Calculated properties

Formula  Symmetry  System  Theory  Remark  Result
Ru2B3  P63/mmc  -  r2SCAN+D3(BJ)  -  density of states within about 0.4 eV of the Fermi level 0.190 states/eV per atom
Cr$_{3}$CoTe$_{8}$  #12  two-dimensional crystal, 1 layer  HSE12s  -  density of states within about 0.2 eV of the Fermi level 0.398 states/eV per atom; spin polarisation near the Fermi level 9.82 %; largest spin moment on one atom 3.354 μB
ordered Mg$_{0.5}$Zn$_{0.5}$Ag  #225  (110) surface plane, 4.5 Å film  PBEsol  -  surface energy 0.95 J/m2
Ir$_{3}$Ni  -  film, in (100) orientation,, about 8 Å thick  PBEsol  -  density of states within about 0.2 eV of the Fermi level 1.601 states/eV per atom
rubidium copper trichloride (RbCuCl$_{3}$)  #15  neutral Cl$_\text{i}$, 40-atom cell, from the pure elements  r2SCAN  doubtful  defect formation energy 0.95 eV
ordered In$_{0.25}$Al$_{0.75}$Sb$_{0.25}$As$_{0.75}$  #1  -  PBEsol  -  mean electron mass 0.09 m_e
Mg2LaPd  Cmcm  (010) surface, 10.4 Å film  r2SCAN+SOC  -  density of states within about 0.2 eV of the Fermi level 0.739 states/eV per atom
TaWV$_{2}$S$_{8}$  #156  neutral Vac$_\text{S}$ (site 6 of 8), 36-atom cell  rev-vdW-DF2  -  density of states within about 0.4 eV of the Fermi level 0.484 states/eV per atom; spin polarisation near the Fermi level -3.54 %; net spin moment of the cell 3.215 μB; largest spin moment on one atom 0.703 μB
Li$_{2}$TlMnBr$_{6}$  #2  -  PET-OMat-S (machine-learned potential)  -  energy of formation -1.20 eV/atom
ordered Mg$_{0.25}$Cd$_{0.5}$Hg$_{0.25}$Te  #156  (11-20) surface plane, 4.6 Å film  MACE-MPA-0+D3(BJ) (machine-learned potential)  -  surface energy 0.31 J/m2
orthorhombic GdTiO$_{3}$  -  (001) surface plane, 5.3 Å film  r2SCAN  doubtful: the cells may be in different spin or electronic states, so their differences needn't come from the stated change  density of states within about 0.2 eV of the Fermi level 0.371 states/eV per atom; spin polarisation near the Fermi level 26.06 %
CaAgCuSi$_{2}$  #119  -  AM05  -  calculated band gap 0.00 eV